non-crystalline Al₀.₂₉Si₀.₂₈Y₀.₂₆Ta₀.₁₇Ox / HSE06 (remark: a learned potential made the glass) / calculated gap with tail states 5.227 eV
amorphous Al57Y32Si11 oxide / HSE06 (remark: a learned potential made the glass) / calculated gap with tail states 5.377 eV
non-crystalline Si₀.₅₈Mg₀.₄₂Ox / HSE06 (remark: a learned potential made the glass) / calculated gap with tail states 5.392 eV
amorphous Si79Y11Sr10 oxide / r²SCAN (remark: a learned potential made the glass) / calculated gap with tail states 4.790 eV
non-crystalline silicon titanium oxide (Ti/(Si+Ti) = 0.06) / HSE06 (remark: a learned potential made the glass) / calculated gap with tail states 5.576 eV
amorphous Si56La29Mg15 oxynitride with 34% N / r²SCAN (remark: a learned potential made the glass) / calculated gap with tail states 3.201 eV
non-crystalline Si-La-Ta-O-N (cation ratio Si:La:Ta = 88:6:6, N/(N+O) = 0.22) / HSE06 (remark: a learned potential made the glass) / calculated gap with tail states 3.803 eV
amorphous Si77Al23 oxynitride with 8% N / r²SCAN (remark: a learned potential made the glass) / calculated gap with tail states 4.558 eV
non-crystalline Si-Y-O-N (cation ratio Si:Y = 82:18, N/(N+O) = 0.15) / HSE06 (remark: a learned potential made the glass) / calculated gap with tail states 4.921 eV
non-crystalline Si₀.₄₇La₀.₃₆Sr₀.₀₉Ti₀.₀₈Ox / r²SCAN (remark: a learned potential made the glass) / calculated gap with tail states 3.872 eV
non-crystalline SiYOx (Si:Y = 77:23) / HSE06 (remark: a learned potential made the glass) / calculated gap with tail states 5.983 eV
non-crystalline La₀.₅₂Al₀.₃₆Si₀.₁₂Ox / HSE06 (remark: a learned potential made the glass) / calculated gap with tail states 5.249 eV